DFT results

Crystal; Space group; Case; Functional; Remark; Result
OH-terminated amorphous SiO2 (4.1 OH nm⁻²); -; "band of the O-H stretch of weakly hydrogen-bonded OH bonded to Si (the lower in wavenumber of 2 such; one mode per cell) at the reacting site before the step O-H* + O-MoCl4* → (O)2MoCl3* + HCl (earlier: MoCl5 binds at O-H and loses Cl as HCl), simulation cell of 1.5 nm²"; PBEsol; "not checked against measurements; one small patch, and a learned potential made the glass"; IIR per cell (E ⊥ surface) 170 km/mol
gas-phase reaction WCl5 + cyclo[CH2SiH2CH2SiH2] → W(CH2SiH2CH2SiH2Cl)Cl4; -; "second reactant: a molecular model of a carbosilane ring of two Si; surface modeled: a low-k organosilicate"; ωB97X-D3(BJ); -; "q_Hirshfeld(W) in the product 0.53 e; partial charge on the reaction-site silicon of the product (Hirshfeld) 0.33 e"
otherwise H-covered 4H-SiC(0001) with bilayer steps; -; reaction CH3* + H* → CH4(g) (recombinative desorption) at two neighbouring atoms of a step's edge (C-CH3 and C-H), 2.62 nm² cell; ωB97M-V//r2SCAN+rVV10; not checked against measurements; E_rxn to fully separated products 3.46 eV
[VO2Cl(OH)]− in water; -; singlet with a tetrahedral ligand arrangement; ωB97M-V/SMD//B3LYP-D4 with no outer waters; -; "Wiberg bond index (WBI) between V and Cl 0.66; lowest Wiberg bond index (WBI) among the vanadium–oxo bonds 1.74; V–O(oxo) Wiberg bond order (max.) 1.75; V–OH Wiberg bond index 0.83"
intermetallic NiAl; Pm-3m, #221; free-standing (111) slab, 1.07 nm thick,, 13-atomic-layer slab, Al termination on both surfaces, ordered H overlayer adsorbed on the upper one at a coverage of 7.1 atoms/nm², 300 K, current ∥ [1-21]; RPBE on rescaled r2SCAN geometries; not checked against measurements; "ballistic conductance per width G/W at -0.2 eV relative to the Fermi level 8.81 G₀/nm; ballistic conductance per width G/W at -0.1 eV relative to the Fermi level 9.73 G₀/nm; ballistic conductance per width G/W at +0.1 eV relative to the Fermi level 9.74 G₀/nm; ballistic conductance per width G/W at +0.2 eV relative to the Fermi level 10.4 G₀/nm"
Mg + Mg system (two neutral atoms in free space); -; lowest-energy state found, with respect to the isolated atoms; scalar-relativistic r2SCAN; not checked against measurements; "interaction energy at a separation of 1.4 Å 12.04 eV; interaction energy at a separation of 1.5 Å 9.527 eV; interaction energy at a separation of 1.6 Å 7.594 eV; interaction energy at a separation of 1.8 Å 4.828 eV; interaction energy at a separation of 2 Å 3.051 eV; interaction energy at a separation of 2.2 Å 1.883 eV"
amorphous In-Zn oxide (In:Zn = 2:1); -; O atom (bonded to 2 In and 2 Zn at 1.94 to 2.14 Å), defect-free, quenched sample 1; r2SCAN with semicore states; "such values missed their lab check; a learned potential made the glass; the sign means little, as η is near 1"; ¹⁷O quadrupole coupling constant (C_Q) 2.32 MHz
theta-Al2O3; -; vacant O site, charge -1, spin 1/2, on the O site with 3 Al at a mean 1.79 Å, about Cs symmetry, nucleus: O with 3 Al at 1.75 to 1.87 Å, 5.73 Å from the atom with the most spin; r2SCAN on HSE06 geometries; in a test radical the isotropic part was over 25% off the all-electron value; "isotropic hyperfine interaction with the oxygen-17 nucleus -16.3 MHz; uniaxial hyperfine constant b of the oxygen-17 nucleus (A∥ = a + 2b) -2.20 MHz"
the gas-phase ligand exchange Rh(CH2CHCH2)3 + SiH(CH3)3 → RhH(CH2CHCH2)2 + Si(CH2CHCH2)(CH3)3; -; -; r2SCAN-D4//ωB97X-D3(BJ); not checked against measurements; ΔH of reaction at 298 K 19.4 kJ mol⁻¹
Ba2TiO4 (Ruddlesden-Popper); -; stress-free, space group Cmcm, the ideal Ruddlesden-Popper cell's axes a ≤ b; r2SCAN+rVV10; "this method missed its lab check; functionals give different space groups"; "soft-mode frequency (E ∥ a) 116 cm^-1; polar soft-mode frequency ωSM along b 116 cm^-1; soft-mode wavenumber along c 190 cm^-1; relative contribution of the soft mode to the lattice dielectric constant along a 0.62; soft-mode share of the b-axis lattice permittivity 0.62; c-axis soft-mode contribution normalized to the c-axis ionic dielectric constant 0.49"
the reaction Ti(N(CH3)2)3(Cp)* → Ti(N(CH3)2)3* + (Cp)* on Al-terminated Al3Ti(110); -; -; RPBE//rev-vdW-DF2; "the barrier may be too low, as DFT didn't follow the whole path; DFT didn't follow the whole path; the reactant is unbound in this method, so this means little"; activation energy from the adsorbed reactant 1.23 eV
isolated neutral P–Zr diatomic system; -; energetically lowest electronic state obtained; scalar-relativistic r2SCAN; -; "highest occupied one-electron energy level at an internuclear separation of 1.8 Å -4.30 eV; highest occupied one-electron energy level at an internuclear separation of 2 Å -4.46 eV"
gaseous BCl(OiPr); -; name: chloro(isopropoxo)boron; ωB97X-D3(BJ); -; "B Hirshfeld charge 0.11 e; Cl Hirshfeld charge -0.09 e; Hirshfeld charge on the isopropoxide ligand -0.02 e; Hirshfeld spin population on the B atom 0.74; Hirshfeld spin population on the Cl atom 0.14; Hirshfeld spin population of the OiPr group 0.12"
isolated neutral F–Ta diatomic system; -; energies in the center-of-mass system, collision at zero impact parameter, lowest state found; scalar-relativistic r2SCAN; "not checked against measurements; lacks spin-orbit coupling, which matters here"; "minimum internuclear distance at a collision energy of 1 eV 1.375 Å; minimum internuclear distance at a collision energy of 3 eV 1.338 Å; minimum internuclear distance at a collision energy of 10 eV 1.246 Å; minimum internuclear distance at a collision energy of 30 eV 1.099 Å; minimum internuclear distance at a collision energy of 100 eV 0.888 Å"
the gas-phase dissociative ionization e⁻ + SiF(OSiH3) → SiF⁺ + SiH3O + 2 e⁻; -; -; ωB97M-V//ωB97X-D3(BJ); not checked against measurements; thermochemical reaction threshold ΔE(0 K) 12.87 eV
the reaction CO* → C* + O* on Ni/Si-terminated NiSi(111); -; -; RPBE//rev-vdW-DF2; -; "activation energy from the adsorbed reactant 1.39 eV; TS energy vs. gas-phase reactant 0.71 eV"
amorphous GaZnO_x (Ga/Zn = 1/1); -; "O vacancy (charge +1; the missing O was bonded to 2 Ga and 1 Zn; nearest metals Ga at 1.8 Å, Zn at 2.5 Å, Ga at 2.7 Å, Zn at 3.6 Å and Ga at 3.7 Å)"; LAK on r2SCAN geometries; "not checked against measurements; a learned potential made the glass; this form is never the stable one in HSE06"; "square root of the second central moment of the full EPR spectrum due to In, Ga and H hyperfine interactions 141.9 mT; standard deviation of the full EPR spectrum due to In, Ga and H hyperfine splittings excluding the largest-contributing nucleus 3.5 mT; unpaired-spin participation ratio relative to the cell size (about 160 atoms) 0.022"
Si; -; substitutional In, charge 0, spin 1/2, about Cs symmetry, nucleus: In with 4 Si at 2.52 to 2.60 Å, part of the defect, 2.6 Å from the atom with the most spin; PBEsol on HSE06 geometries; "the cell is far too small for this state; the isotropic part lacks core polarization"; "A_iso(¹¹⁵In) -25.6 MHz; anisotropic ¹¹⁵In hyperfine interaction constant b (A∥ = a + 2b) 29.4 MHz"
In-Ga-Zn oxide (amorphous, 3:1:2 metal atomic ratio); -; In atom (bonded to 5 O at 2.07 to 2.18 Å) (the lower in coupling of 2 such), defect-free, melt-quenched sample 5; LAK on r2SCAN geometries; "such values missed their lab check, which had only other elements; a learned potential made the glass"; ¹¹⁵In nuclear quadrupole coupling constant (C_Q) 152 MHz
cubic In2O3; -; O self-interstitial, μ_tot(q = -1) = 1 μB, μ_tot(q = -2) = 0 μB; HSE06; "one charge is never the lowest (negative U); the host also self-traps holes; such energies were too low in their lab check"; vertical photoluminescence energy for hole capture at charge -2 0.96 eV
near-interface oxygen vacancy in a-HfO2/a-In2O3; -; 1.0 Å from interface 1 on the amorphous HfO2 side; r2SCAN; "one site in one model; shallow levels aren't counted; a lower structure may be missing"; lowest-formation-energy charge state across the whole amorphous In2O3 band gap 2 e
reactant complex (RC) for the ligand-exchange reaction Ta(CH3)3Cl2 + BH3 → TaH(CH3)3Cl + BH2Cl in the gas phase; -; singlet state; r2SCAN-D4//ωB97X-D3(BJ); not checked against measurements; 298 K enthalpy referenced to the isolated reactants -120.1 kJ mol⁻¹
an N dangling bond (backed by three Ga) with O in place of the N near the interface of Al2SiO5 on GaN(0001); -; 1.2 Å into the GaN from interface 2, the N face, (000-1), of GaN against Al2SiO5; HISS; "one site in one model; not checked against measurements"; passivation reaction energy (negative if exothermic) exchanging atoms with O2 molecules and N2 molecules (Fermi level at mid-gap of GaN) -4.26 eV
In-Ga-Zn oxide (amorphous, 2:3:1 metal atomic ratio); -; In atom (bonded to 5 O at 2.07 to 2.29 Å), defect-free, melt-quenched sample 1; LAK on r2SCAN geometries; "such values missed their lab check, which had only other elements; a learned potential made the glass"; ¹¹⁵In nuclear quadrupole coupling constant (C_Q) -125 MHz